Simulation summary

amorphous SiO2 with 4.1×10¹⁴ OH/cm², tetrakis(tert-butoxo)hafnium adsorbed on a full inhibitor layer of trimethoxy(propyl)silane (bound by Si(nPr)(OMe)3 + H* → SiC5H13O2* + CH4O; 2.8 per nm²), less one molecule per cell,, slab cell with a surface area of 1.45 nm² / rev-vdW-DF2//r²SCAN+rVV10 (remark: not checked against measurements; crowded by its periodic images; one patch of a glass that a learned potential made; the slab has a lower form) / molecular adsorption energy (negative if bound): -0.89 eV